DFT results

[MACE-MPA-0 (machine-learned potential)] BaSbAsP (#5): GH = 14.95 GPa, E_VRH = 38.71 GPa, maximum phonon frequency at Γ (simulation cell) = 259.5 1/cm, ΔE_mix vs. C2/m BaSbAs2 and C2/m BaSbP2 = 14.58 meV atom⁻¹, Poisson's ratio from the Hill-averaged bulk and shear moduli = 0.294, longitudinal sound speed in the polycrystalline material = 3.174 km s⁻¹
[PET-MAD-S 1.6 (machine-learned potential)] LaY2Lu3N6 (C2/m): GH = 121.5 GPa, E_VRH = 286.4 GPa, maximum phonon frequency at Γ (simulation cell) = 572.9 1/cm, Poisson's ratio from the Hill-averaged bulk and shear moduli = 0.179, longitudinal sound speed in the polycrystalline material = 5.932 km s⁻¹, polycrystalline shear wave velocity = 3.710 km s⁻¹
[PET-OMAD-S (machine-learned potential)] Sn2Zr3Se8 (#12): GH = 16.46 GPa, E_VRH = 43.78 GPa, Poisson's ratio from the Hill-averaged bulk and shear moduli = 0.330, longitudinal sound speed in the polycrystalline material = 3.458 km s⁻¹, polycrystalline shear wave velocity = 1.743 km s⁻¹, Debye temperature from elastic wave velocities = 194.1 K
[Stillinger-Weber (force field)] CdHg3Zn6S10 (#6): GH = 29.77 GPa, E_VRH = 80.02 GPa, maximum phonon frequency at Γ (simulation cell) = 454.0 1/cm, ΔE_mix vs. R3m Hg2Zn3S5 and R3m Cd2Zn3S5 = 0.084 meV atom⁻¹, Poisson's ratio from the Hill-averaged bulk and shear moduli = 0.344, longitudinal sound speed in the polycrystalline material = 4.798 km s⁻¹
[HSE06+D3(BJ)] γ′-GaSe: GH = 23.24 GPa, E_VRH = 57.70 GPa, Poisson's ratio from the Hill-averaged bulk and shear moduli = 0.242
[MACE-MPA-0 (machine-learned potential)] Zr2AgAl (I4/mmm): GH = 45.26 GPa, E_VRH = 119.3 GPa, elastic modulus C11 = 149.7 GPa, elastic modulus C12 = 71.94 GPa, elastic modulus C13 = 95.38 GPa, elastic modulus C33 = 166.3 GPa
[MACE-MPA-0 (machine-learned potential)] Ga6As4PSb (P1): GH = 22.32 GPa, E_VRH = 58.21 GPa, maximum phonon frequency at Γ (simulation cell) = 257.1 1/cm, ΔE_mix vs. Cm Ga6P5Sb and Cm Ga6As5Sb = 10.95 meV atom⁻¹, Poisson's ratio from the Hill-averaged bulk and shear moduli = 0.304, theoretical Vickers hardness (Hv, empirical model) = 3.371 GPa
[PET-OMat-S (machine-learned potential)] CuCo2Sn2 (#51): GH = 57.15 GPa, E_VRH = 149.4 GPa, Poisson's ratio from the Hill-averaged bulk and shear moduli = 0.307
[EAM (force field)] WMo4Al (#2): GH = 96.94 GPa, E_VRH = 252.3 GPa, Poisson's ratio from the Hill-averaged bulk and shear moduli = 0.301, longitudinal sound speed in the polycrystalline material = 5.752 km s⁻¹, polycrystalline shear wave velocity = 3.066 km s⁻¹, Debye temperature from elastic wave velocities = 405.1 K
[EAM (force field)] Pt4NiAl2Co3 (#38): GH = 58.19 GPa, E_VRH = 158.7 GPa, maximum phonon frequency at Γ (simulation cell) = 306.2 1/cm, Poisson's ratio from the Hill-averaged bulk and shear moduli = 0.363, longitudinal sound speed in the polycrystalline material = 4.518 km s⁻¹, polycrystalline shear wave velocity = 2.094 km s⁻¹
[PET-MAD-S 1.6+D3(BJ) (machine-learned potential)] Zn3CdSn4As6Sb2 (P1): GH = 27.90 GPa, E_VRH = 71.67 GPa, maximum phonon frequency at Γ (simulation cell) = 237.1 1/cm, ΔE_mix vs. C2 Cd2Sn2As3Sb and C2 Zn2Sn2As3Sb = 5.797 meV atom⁻¹, Poisson's ratio from the Hill-averaged bulk and shear moduli = 0.284, longitudinal sound speed in the polycrystalline material = 4.041 km s⁻¹
[DFT (PBEsol)] ScSbO4 (#65): GH = 92.74 GPa, E_VRH = 238.1 GPa, Poisson's ratio from the Hill-averaged bulk and shear moduli = 0.284, longitudinal sound speed in the polycrystalline material = 7.556 km s⁻¹, polycrystalline shear wave velocity = 4.151 km s⁻¹, Debye temperature from elastic wave velocities = 604.0 K
[SevenNet-l3i5 (machine-learned potential)] TiCoSi4 (R-3m): GH = 34.56 GPa, E_VRH = 94.64 GPa, elastic modulus C11 = 144.8 GPa, elastic modulus C12 = 110.7 GPa, elastic modulus C13 = 90.63 GPa, elastic modulus C33 = 222.6 GPa
[PET-OMat-S (machine-learned potential)] Sc2Ge2Se5 (#8): GH = 22.30 GPa, E_VRH = 57.39 GPa, Poisson's ratio from the Hill-averaged bulk and shear moduli = 0.287, longitudinal sound speed in the polycrystalline material = 3.944 km s⁻¹, polycrystalline shear wave velocity = 2.157 km s⁻¹, Debye temperature from elastic wave velocities = 247.4 K
[PET-OMat-S (machine-learned potential)] CsZnAs (C2/m): GH = 7.63 GPa, E_VRH = 19.72 GPa, Poisson's ratio from the Hill-averaged bulk and shear moduli = 0.292, longitudinal sound speed in the polycrystalline material = 2.430 km s⁻¹, polycrystalline shear wave velocity = 1.317 km s⁻¹, Debye temperature from elastic wave velocities = 134.6 K
[SevenNet-l3i5 (machine-learned potential)] CuI2Cl (#11): GH = 4.50 GPa, E_VRH = 12.13 GPa, maximum phonon frequency at Γ (simulation cell) = 177.8 1/cm, Poisson's ratio from the Hill-averaged bulk and shear moduli = 0.349, longitudinal sound speed in the polycrystalline material = 2.079 km s⁻¹, polycrystalline shear wave velocity = 1.001 km s⁻¹
[DFT (r2SCAN)] ZnCdGe2P2As2 (#5): GH = 41.36 GPa, E_VRH = 104.3 GPa, maximum phonon frequency at Γ (simulation cell) = 364.1 1/cm, Poisson's ratio from the Hill-averaged bulk and shear moduli = 0.261, longitudinal sound speed in the polycrystalline material = 5.082 km s⁻¹, polycrystalline shear wave velocity = 2.892 km s⁻¹
[MACE-MPA-0+D3(BJ) (machine-learned potential)] RbTl2Tb3S6 (#12): GH = 26.81 GPa, E_VRH = 67.01 GPa, maximum phonon frequency at Γ (simulation cell) = 270.9 1/cm, Poisson's ratio from the Hill-averaged bulk and shear moduli = 0.250, longitudinal sound speed in the polycrystalline material = 3.608 km s⁻¹, polycrystalline shear wave velocity = 2.084 km s⁻¹
[DFT (PBEsol)] TlCoBiCl6 (P312): GH = 7.04 GPa, E_VRH = 18.90 GPa, elastic modulus C11 = 38.68 GPa, elastic modulus C12 = 23.34 GPa, elastic modulus C13 = 14.74 GPa, elastic modulus C33 = 17.97 GPa
[GFN1-xTB (tight binding)] InGa5P2As4 (#6): GH = 28.62 GPa, E_VRH = 74.63 GPa, maximum phonon frequency at Γ (simulation cell) = 326.2 1/cm, ΔE_mix vs. Pm In3PAs2 and Pm Ga3PAs2 = -95.72 meV atom⁻¹, Poisson's ratio from the Hill-averaged bulk and shear moduli = 0.304, theoretical Vickers hardness (Hv, empirical model) = 4.321 GPa
[SevenNet-l3i5 (machine-learned potential)] Fe2Pd3Pt3 (Fmmm) (remark: not the ground state): GH = 85.90 GPa, E_VRH = 227.5 GPa, maximum phonon frequency at Γ (simulation cell) = 239.2 1/cm, ΔE_mix vs. Pm-3m FePd3 and Pm-3m FePt3 = -8.334 meV atom⁻¹, Poisson's ratio from the Hill-averaged bulk and shear moduli = 0.324, longitudinal sound speed in the polycrystalline material = 4.813 km s⁻¹
[PET-OMAD-S (machine-learned potential)] Y2ScZn (P4mm): GH = 28.79 GPa, E_VRH = 71.94 GPa, elastic modulus C11 = 81.12 GPa, elastic modulus C12 = 24.05 GPa, elastic modulus C13 = 38.33 GPa, elastic modulus C33 = 67.35 GPa
[SevenNet-0 (machine-learned potential)] NiCu3Al3 (R3m): GH = 32.65 GPa, E_VRH = 89.07 GPa, elastic modulus C11 = 140.3 GPa, elastic modulus C12 = 82.58 GPa, elastic modulus C13 = 83.43 GPa, elastic modulus C33 = 222.2 GPa
[PET-OMAD-S (machine-learned potential)] Nb3Mo5 (Im-3m): GH = 70.20 GPa, E_VRH = 190.1 GPa, elastic modulus C11 = 360.4 GPa, elastic modulus C12 = 145.4 GPa, elastic modulus C44 = 52.44 GPa, maximum phonon frequency at Γ (simulation cell) = 254.1 1/cm
[EAM (force field)] Co3NiPt4 (#1): GH = 60.50 GPa, E_VRH = 166.8 GPa, maximum phonon frequency at Γ (simulation cell) = 254.6 1/cm, ΔE_mix vs. C2/m NiPt and C2/m CoPt = 0.734 meV atom⁻¹, Poisson's ratio from the Hill-averaged bulk and shear moduli = 0.378, longitudinal sound speed in the polycrystalline material = 4.332 km s⁻¹
[GFN1-xTB (tight binding)] In3GaN4 (#121): GH = 35.18 GPa, E_VRH = 92.29 GPa, elastic modulus C11 = 115.5 GPa, elastic modulus C12 = 65.76 GPa, elastic modulus C13 = 64.58 GPa, elastic modulus C33 = 115.0 GPa
[PET-OMat-S+D3(BJ) (machine-learned potential)] Ca2MgSe3 (#71): GH = 36.00 GPa, E_VRH = 89.07 GPa, Poisson's ratio from the Hill-averaged bulk and shear moduli = 0.237, longitudinal sound speed in the polycrystalline material = 5.106 km s⁻¹, polycrystalline shear wave velocity = 2.998 km s⁻¹, Debye temperature from elastic wave velocities = 345.0 K
[SevenNet-0+D3(BJ) (machine-learned potential)] ZnAl2SiAs4 (#121): GH = 26.25 GPa, E_VRH = 69.98 GPa, elastic modulus C11 = 93.99 GPa, elastic modulus C12 = 58.99 GPa, elastic modulus C13 = 57.51 GPa, elastic modulus C33 = 91.70 GPa
[DFT (PBEsol)] SrCa3Ge2 (#26): GH = 22.47 GPa, E_VRH = 55.94 GPa, Poisson's ratio from the Hill-averaged bulk and shear moduli = 0.245, longitudinal sound speed in the polycrystalline material = 4.392 km s⁻¹, polycrystalline shear wave velocity = 2.554 km s⁻¹
[DFT (PBEsol)] La4Si3 (#220): GH = 31.39 GPa, E_VRH = 78.87 GPa, elastic modulus C11 = 105.7 GPa, elastic modulus C12 = 28.07 GPa, elastic modulus C44 = 27.24 GPa, Poisson's ratio from the Hill-averaged bulk and shear moduli = 0.256
[MACE-MPA-0 (machine-learned potential)] AgNb3O8 (#8): GH = 34.85 GPa, E_VRH = 93.90 GPa, Poisson's ratio from the Hill-averaged bulk and shear moduli = 0.347
[HSE06+D3] AlSCl (#156): GH = 12.06 GPa, E_VRH = 30.76 GPa, elastic modulus C11 = 89.78 GPa, elastic modulus C12 = 26.40 GPa, elastic modulus C13 = 3.77 GPa, elastic modulus C33 = 19.56 GPa